Simulation summary

Q: What does DFT-PBEsol give for antipolar orthorhombic (Pbca) Hf0.5Zr0.5O2 with Gd on 6.25% of the cation sites and compensating vacancies on 1.56% of the O sites (clamped to the polar phase's (001) plane at +3% biaxial strain, in its own lowest orientation, one quasi-random Hf15Zr15Gd2O63 cell) (remark: not checked against measurements)?
A: The energy difference from the polar Pca2_1 film, E − E_film(Pca2_1) is -23.3 meV per formula unit.

Q: What does r2SCAN+rVV10//rev-vdW-DF2 give for CoF* → Co* + F* on Co(0001) (remark: the same calculation in rev-vdW-DF2 missed its lab check)?
A: The reaction barrier measured from the adsorbed reactant is 0.51 eV.

Task: estimate the PBE0-D3(BJ)//ωB97X-D3(BJ) result for the gas-phase dissociative ionization e⁻ + GeMe(vinyl) → Ge(vinyl)⁺ + CH3 + 2 e⁻ (remark: not checked against measurements).
Answer: 0 K thermochemical threshold energy 9.57 eV

Task: estimate the ωB97M-V//ωB97X-D3(BJ) result for gaseous MoCl4(OiPr) (name: tetrachloro(isopropoxo)molybdenum) (remark: not checked against measurements).
Answer: EA_vert 3.14 eV, AEA 3.73 eV and VDE (anion) 4.07 eV